Simulation summary

When SiBr$_2$Cl on the Si-terminated (021) facet of TiSi$_2$ in the C49 structure (axis convention a < c < b) is calculated with rev-vdW-DF2 (remark: some starts fell apart, so it may be short-lived), the shortest bond from adsorbate Si to surface Si is 2.35 Å, the Cl-Si bond length within the adsorbate is 2.08 Å and the Si-Br bond length within the adsorbate is 2.24 Å.